| Compound | Space group | Case | Functional | Result |
|---|---|---|---|---|
| orthorhombic Fe-Co compound Fe₇Co₁₁ | Cmmm | compare: mixture | GGA-PBEsol | volume calculated with the PBEsol functional 10.86 Å3/atom; E_f (PBEsol) 0.036 eV per atom; PBEsol max. site moment 2.70 μB |
| monoclinic Li₇Hf₁₄N₁₈ (lithium hafnium nitride) | C2/m | compare: mixture | GGA-PBEsol | volume calculated with the PBEsol functional 10.68 Å3/atom; E_f (PBEsol) -1.624 eV per atom |
| rhombohedral Sr₅Te₂S₃ | R3̄m | compare: mixture | GGA-PBEsol | volume calculated with the PBEsol functional 30.11 Å3/atom; E_f (PBEsol) -1.982 eV per atom |
| orthorhombic Ta-Cu-Au compound Ta₈CuAu₃ | Pmmm | compare: mixture | GGA-PBEsol | volume calculated with the PBEsol functional 16.85 Å3/atom; E_f (PBEsol) -0.090 eV per atom |